Calculated properties

optB88-vdW gives LiAuTe (space group #216) a calculated E<sub>g</sub> of 0.00 eV.
PBEsol gives HfZn2Si (space group P4/mmm) a θ<sub>D</sub> from elastic constants of 371.1 K.